Compound, Case, Method, Remark, Result
Ru monomer on Ta(110) with a quarter of the first-layer atoms replaced by Sn, -, PBEsol, not checked against measurements; probably depends on the cell's size; the added element's arrangement is assumed, hopping diffusion barrier E_hop along the lowest-barrier direction 1.591 eV
β-Si₃N₄(0001) with 6.0 NH₂/nm² and 6.0 NH/nm², "band of the twist of NH2 bonded to Hf and Si (mixed with the wag of NH2 bonded to Hf and Si; 2 modes per cell) at the reacting site before the step N-HfCl3* + NH3 → N-HfCl2(NH2)* + HCl (earlier: HfCl4 binds at N-H and loses Cl as HCl), 1.5 nm² per periodic cell", r²SCAN+rVV10, such values missed their lab check in r2SCAN+rVV10, intensity-weighted harmonic frequency ΣI_iω_i/ΣI_i 973 1/cm; harmonic wavenumber after deuteration (H → D) 743 1/cm